DFT results

SiSbSe3 (space group R-3, no. 148) was studied in rVV10 (remark: without LO-TO splitting), where its top optical phonon equals 510 cm⁻¹.

Ir2Ni4In2BC (space group I4/mmm, no. 139) was studied in DFT-HSE06, where its density of states within about 0.2 eV of the Fermi level equals 0.366 states/eV per atom.

Al7P4Sb3 (space group R3m, no. 160) was studied in BEEF-vdW, where its energy of formation equals -0.35 eV per atom.

Within DFT-PBEsol, Zr2Sn (space group P6_3/mmc, no. 194) (remark: doubtful) is found to have a resistivity from phonons at 300 K (in the basal plane) of 62.58 μΩ cm, a resistivity from phonons at 300 K (along c) of 23.18 μΩ cm, an electron-phonon coupling constant λ of 0.131 and an electrons' mean free path at 300 K of 10.46 nm.

magnesium zirconate (space group R-3c, no. 167) was studied in MACE-MPA-0 (machine-learned potential), where its volume equals 12.5 Å³ per atom.

ordered Ba2.5Ca1.5Cd (space group P1, no. 1) was studied in vdW-DF3-opt1, where its calculated band gap equals 0.00 eV.

ZnO2 (space group Pa-3) (+0.5% biaxial strain in the (110) plane) was studied in DFT-HSE06, where its calculated smallest direct gap equals 4.570 eV.

Al2NP (space group Pmn2_1, no. 31) (at the lattice parameters of Ga2NP) was studied in DFT-HSE06, where its calculated smallest direct gap equals 1.026 eV.

Within DFT-PBEsol, Sc2AsO2 (space group I4/mmm, no. 139) is found to have a lattice constant a of 3.526 Å, a lattice constant c of 11.93 Å, a density of 4.406 g/cm³ and a mean distance to the nearest neighbour of 2.268 Å.

Within DFT-r2SCAN, NaAg3SiSe4 (space group P-43m) (remark: doubtful) is found to have a mean electron mass of 0.48 electron masses.

ordered Cd0.25Hg0.25Zn0.5S (space group P-42m, no. 111) was studied in vdW-DF-cx (remark: without LO-TO splitting), where its top optical phonon equals 305 cm⁻¹.

NbRh (space group P4/mmm, no. 123) ((100) plane strained biaxially by +1.6%) was studied in DFT-HSE06 (remark: without LO-TO splitting), where its top optical phonon equals 209 cm⁻¹.